DFT results

WC gives rhombohedral aluminum fluoride a calculated smallest direct gap of 7.793 eV. As measured, it has a band gap of 11.0 eV (approximate value). DFT (PBE) predicts that α-GeTe (R3m) (+1.5% uniaxial strain along [11-20]) has a calculated smallest direct gap of 0.722 eV. HSE06@PBE gives CdZnSn4O10 (Amm2) (+1% biaxial strain in the (010) plane) a calculated smallest direct gap of 2.556 eV. PBE0@PBE predicts that Cd3SeTe2 (I-4m2) (+0.8% biaxial strain in the (001) plane) (remark: doubtful: the k-mesh, or the interpolation on it, may be too coarse) has a calculated smallest direct gap of 1.942 eV.